| formula | method | remark | result |
|---|---|---|---|
| reaction SbCl$_{2}$(SH)(g) + e⁻ → SbCl$_{2}$(g) + SH⁻(g) | r2SCAN-D4//ωB97X-D3(BJ) | not checked against measurements | thermochemical threshold at 0 K 0.34 eV |
| anion dissociation (Te(SiH$_{3}$)Cl⁻ → Te(SiH$_{3}$) + Cl⁻, gas phase) | ωB97M-V//ωB97X-D3(BJ) | not checked against measurements | ΔE$_{diss}$(0 K) 0.80 eV |